Simulation summary

r²SCAN run on WRu3 in P63/mmc finished: Tc (μ* = 0.10) = 11 K, Tc (μ* = 0.16) = 7.2 K
r²SCAN run on orthorhombic Y3Sc2Cu3 in Immm, orthorhombic finished: Tc (μ* = 0.10) = 1.9 K, Tc (μ* = 0.16) = 0.60 K
r²SCAN run on tetragonal TiIrPtZn in I-4m2, tetragonal finished: Tc (μ* = 0.10) = 0.00 K, Tc (μ* = 0.16) = 0.00 K
PBEsol with spin–orbit coupling run on hexagonal TiOsP in P-62m, hexagonal finished: Tc (μ* = 0.10) = 14 K, Tc (μ* = 0.16) = 10 K
r²SCAN run on orthorhombic Ti2GeSi in Amm2, orthorhombic finished: Tc (μ* = 0.10) = 0.00 K, Tc (μ* = 0.16) = 0.00 K
r²SCAN run on orthorhombic Hf2ZrN in Cmmm, orthorhombic finished: Tc (μ* = 0.10) = 0.00 K, Tc (μ* = 0.16) = 0.00 K
r²SCAN run on tetragonal Hf2Zn in I4/mmm, tetragonal finished: Tc (μ* = 0.10) = 1.1 K, Tc (μ* = 0.16) = 0.28 K
r²SCAN run on Ni3Sn-type Ti3In finished: Tc (μ* = 0.10) = 0.15 K, Tc (μ* = 0.16) = 0.00 K
r²SCAN run on rhombohedral Zr3O in R-3c, rhombohedral finished: Tc (μ* = 0.10) = 0.00 K, Tc (μ* = 0.16) = 0.00 K
r²SCAN run on hexagonal BaMg2 in P6_3/mmc, hexagonal finished: Tc (μ* = 0.10) = 0.48 K, Tc (μ* = 0.16) = 0.00 K
r²SCAN run on monoclinic Y4AsP2S in P2/m, monoclinic finished: Tc (μ* = 0.10) = 0.00 K, Tc (μ* = 0.16) = 0.00 K
PBEsol with spin–orbit coupling run on tetragonal Ta5Se2 in I4/mmm, tetragonal finished: Tc (μ* = 0.10) = 1.9 K, Tc (μ* = 0.16) = 0.62 K
PBEsol with spin–orbit coupling run on hexagonal HfSn2 in P6_222, hexagonal finished: Tc (μ* = 0.10) = 0.17 K, Tc (μ* = 0.16) = 0.00 K
r²SCAN run on Zr4BN3 in Pm-3m finished: Tc (μ* = 0.10) = 7.8 K, Tc (μ* = 0.16) = 3.4 K
PBEsol with spin–orbit coupling run on trigonal Y2HfN3 in P-3m1, trigonal finished: Tc (μ* = 0.10) = 0.76 K, Tc (μ* = 0.16) = 0.00 K
r²SCAN run on Mg6Cu16Si7-type Nb6Ni16Ge7 finished: Tc (μ* = 0.10) = 0.26 K, Tc (μ* = 0.16) = 0.00 K